Simulation summary

[GAM] Co2Al2GaSi (cobalt aluminum gallium silicide) (space group Imma, #74): density of states within about 0.4 eV of the Fermi level = 0.508 states/eV per atom, largest spin moment on one atom = 0.000 μB
[DFT (LDA)] L10 PtV: density of states within about 0.4 eV of the Fermi level = 0.857 states/eV per atom
[DFT-r2SCAN] V2MoAl (space group Immm): density of states within about 0.4 eV of the Fermi level = 1.044 states/eV per atom
[DFT-HSE06] ScFePt2 intermetallic (space group C2/m, #12): density of states within about 0.4 eV of the Fermi level = 0.264 states/eV per atom, spin polarisation near the Fermi level = -43.13 %, largest spin moment on one atom = 3.363 μB
[DFT (LDA)] YSc5N6 (yttrium scandium nitride) (space group P-3m1, #164): density of states within about 0.4 eV of the Fermi level = 0.048 states/eV per atom
[GAM] B7P2N3Sb2 (space group R3m, #160): density of states within about 0.4 eV of the Fermi level = 0.123 states/eV per atom
[DFT-HSE06] Fe2RuIrSr2Ge4 (space group C222, #21): density of states within about 0.4 eV of the Fermi level = 0.328 states/eV per atom, highest zone-centre vibration of the computed cell = 247.5 cm⁻¹
[DFT-HSE06] BaSr2Ca3 intermetallic (space group P4/mmm, #123): density of states within about 0.4 eV of the Fermi level = 1.205 states/eV per atom